| crystal | space group | method | remark | formation energy referenced to the F-43m phases of ScHfIrCu and ScHfCoCu [meV atom⁻¹] |
|---|---|---|---|---|
| Sc2Hf2CoIrCu2 | P-4m2 | BEEF-vdW | doubtful: it includes the strain energy of another functional's geometry | 1.543 |